{"compound": "hydrogen interstitial defect in a-In-Si-O, In/Si = 14/1", "system": "Δμ = 0 relative to ½H2, EF = CBM, sample 6 with 152 atoms", "method": "r²SCAN", "remark": "a learned potential made the glass; not checked against measurements; the trap may ionise in a larger cell; includes a lasting rearrangement of the glass", "E_form at the most stable site (OH beside 2 trapped e⁻, q = -1) [eV]": 0.51}
{"compound": "hydrogen interstitial defect in a-In-Zn-O, In/Zn = 1/2", "system": "Δμ = 0 relative to ½H2, EF = CBM, sample 5 with 156 atoms", "method": "HSE06", "remark": "a learned potential made the glass; not checked against measurements; the trap may ionise in a larger cell; includes a lasting rearrangement of the glass", "E_form at the most stable site (OH beside 2 trapped e⁻, q = -1) [eV]": 0.25}